Crystal	Case	Theory	Remark	Gibbs energy of the eighth transition state relative to the separated reactants (Si-O breaks, 25 °C) [kJ/mol]	G(product complex) − G(separated reactants) at 25 °C [kJ/mol]
reaction of the silicon oxynitride model cluster Si(NH2)2(OH)-OSiH3 with H3PO4 and H3O⁺ in water to break the Si–O bond	3 additional explicit water molecules, 1 M preassociated etchant, associative pathway	ωB97M-V/C-PCM//B3LYP-D4	this method missed its lab check	-28.2	-66.8